Calculated properties

formula; symmetry; theory; volume [Å³ per atom]
In2RhY; Cmcm; DFT (r2SCAN); 21.6